First-principles data

With PBEsol+DMFT, we obtain for a Bi-for-Mg substitution in In3Mg2S8Ti in R-3m, rhombohedral (site fraction 1/4) a highest long-lived on-site d-electron moment in the paramagnetic (PM) phase of 1.101 μB and a largest instantaneous d-shell magnetic moment of 1.672 μB.